Calculated properties

compound, symmetry, system, method, remark, result
Co2Ni3Cu2, "Cm, no. 8", -, hybrid DFT (HSE06), doubtful, volume 12 Å³/atom
BaCaCoWO6, "F-43m, no. 216", -, WC, -, net magnetic moment 0.3 μB/atom
Pt7In, "Fm-3m, no. 225", "Hg_In, 1/4 substitution", r2SCAN+SOC, -, density of states within about 0.4 eV of the Fermi level 0.943 states/eV per atom
PdZrMoSe6, "Cm, no. 8", "2D form, 1 layer thick", HSE06+D3(BJ), -, density of states within about 0.2 eV of the Fermi level 0.219 states/eV per atom
NiAuIn2, P-3m1, "(10-10) surface, 7.2 Å film", DFT (r2SCAN), doubtful, density of states within about 0.2 eV of the Fermi level 0.464 states/eV per atom
V2Ru3Ge2 (11-20) surface, "R3m, no. 160", 8.3-Å-thick slab, r2SCAN+SOC, doubtful: it includes the strain energy of another functional's geometry, surface energy 2.3 J/m2
Ta5Ni4P4, "P-1, no. 2", "neutral V_P, 26-atom supercell, referenced to the pure elements", SevenNet-0 (machine-learned potential), -, formation energy 2.7 eV
Ca2Zn4InGa3, "C222, no. 21", "Sn_Zn (site 1 of 3), 1/12 substitution", PET-OMat-S (machine-learned potential), -, substitution energy 0.0 eV
MnAuCu6, "P-6m2, no. 187", "neutral V_Cu (site 1 of 2), 24-atom supercell, referenced to the pure elements", r2SCAN+rVV10, not the ground state, formation energy 1.0 eV
Co2N, -, "(100) surface slab, ~8 Å thick", vdW-DF3-opt1, -, density of states within about 0.2 eV of the Fermi level 0.997 states/eV per atom
rhombohedral perovskite BiAlO3, -, "Ta_Bi, 1/8 substitution", DFT (r2SCAN), -, lattice constant a 5.348 Å; lattice constant c 13.28 Å; mean distance from the doped site to its 6 nearest neighbours 2.199 Å; change in volume per atom -1.075 %
Y3ScAg2, "P4/mmm, no. 123", -, DFT (r2SCAN), -, density of states within about 0.2 eV of the Fermi level 0.973 states/eV per atom
MgCd5Te6, "P2, no. 3", "Bi_Cd (site 3 of 3), 1/10 substitution", hybrid DFT (HSE06), doubtful, net spin moment of the cell 0.250 μB; largest spin moment on one atom 0.065 μB
ZrTiGe2Te2, "P4mm, no. 99", -, DFT (PBEsol), -, bulk modulus 100 GPa
TiCoNi2, P4/mmm, "Ir substituting for Co, 1 in 8", DFT (PBEsol), -, density of states within about 0.4 eV of the Fermi level 0.812 states/eV per atom; spin polarisation near the Fermi level -32.20 %; net spin moment of the cell 5.365 μB; largest spin moment on one atom 0.543 μB
Fe4Pt3Pd, "P4/mmm, no. 123", "neutral V_Pd, 32-atom simulation cell", DFT (PBEsol), -, mean outward shift of the defect site's first shell of neighbours -0.043 Å; largest shift of a host atom 0.059 Å
Nb3VW3, "Cm, no. 8", -, DFT (PBEsol), -, volume 16 Å³/atom
Fe3Co5, "I4/mmm, no. 139", -, HISS, doubtful: it includes the strain energy of another functional's geometry, energy of mixing from Fe and Co in the Fm-3m structure -976.6 meV/atom
Sc3Pd2In4, "P3, no. 143", "Lu_Sc, 1/9 substitution", DFT (r2SCAN), -, substitution energy -0.1 eV
MgYCu2, "Fm-3m, no. 225", "Ti_Y, 1/8 substitution", DFT (PBEsol), -, density of states within about 0.4 eV of the Fermi level 0.644 states/eV per atom
SrHN, "Cmcm, no. 63", -, mBEEF, -, volume 15 Å³/atom
Mg3Zn3Se4Te2, P3m1, "Bi substituting for Te (site 1 of 2), 1 in 6", DFT (PBEsol), "doubtful: the moment doesn't fit the electron count, so bands are partly filled on this k-mesh", computed widest gap near the Fermi level 0.222 eV; computed gap between filled and empty levels 0.000 eV
NaAg3ZrSe2S2, Cmm2, -, MACE-MPA-0 (machine-learned potential), -, transverse speed of sound in a polycrystal 1.648 km/s; elastic Debye temperature 182.8 K
Sc5S2, C2/c, "(001) surface, 12.4 Å film", MACE-MPA-0 (machine-learned potential), -, surface energy 1.1 J/m2